First-principles data

PdKF3 (Pnma) by r²SCAN -> maximum atomic magnetic moment μ_max 1.24 μB, μ_0M_s 0.00 T
NaAuI4O12 (P1) by r²SCAN -> E_f -0.43 eV per atom
wurtzite AlP (P6_3mc) by PET-MAD, harmonic (on a structure that the potential relaxed and DFT didn't) -> MLIP-predicted lowest ω_opt(Γ) (< 0 if imaginary) 113 cm⁻¹, highest Γ-point phonon frequency without LO-TO splitting (machine-learning potential) 436 cm⁻¹, lowest phonon frequency at cell-doubling wavevectors from a machine-learning potential (negative if imaginary) 90 cm⁻¹, largest imaginary phonon frequency from a machine-learning potential (given as negative, 0 if none) 0 cm⁻¹, highest phonon frequency from a machine-learned interatomic potential 493 cm⁻¹, average vibrational frequency calculated with a machine-learned force field 306 cm⁻¹
Sr2SeCl2 (P-3m1) by HSE -> computed E_g 4.53 eV